DFT results

When magnesium metasilicate (MgSiO3) (#12) (+0.8% biaxial strain in the (001) plane) is calculated with optB88-vdW, the computed E_gap is 4.27 eV. Experiment gives unstrained MgSiO3 (enstatite, Pbca) a band gap of 8.8 eV (300 K, normal-incidence specular reflectance).
We ran DFT-r2SCAN on Ti3W5 (#25) and found that its density of states within about 0.2 eV of the Fermi energy is 1.040 states/eV per atom.
When CaPbSeO6 (#149) is calculated with DFT (LDA), the C13 is 56.83 GPa, the C33 is 118.0 GPa, the C44 is 46.94 GPa, the Hill-averaged Poisson ratio is 0.292, the longitudinal sound velocity vl (polycrystalline) is 5.374 km s⁻¹ and the polycrystalline shear wave velocity is 2.914 km s⁻¹.
When CaMg2Te3 (#71) is calculated with DFT-HSE06, the computed E_gap is 1.66 eV.